Task: estimate the r²SCAN on HSE06 geometries result for Cl replacing O next to interstitial F in m-zirconia (charge +1, spin 1/2, on the O site with 3 Zr at a mean 2.09 Å, about C1 symmetry, nucleus: Cl with 1 O at 2.21 Å, 4 Zr at 2.47 to 2.92 Å and 1 F at 2.49 Å, part of the defect, 2.21 Å from the atom with the most spin) (remark: this charge is never the stable one).
Answer: eQV_zz/h for ³⁵Cl -26.7 MHz and spin density integrated over the atom's Voronoi cell 0.249 electrons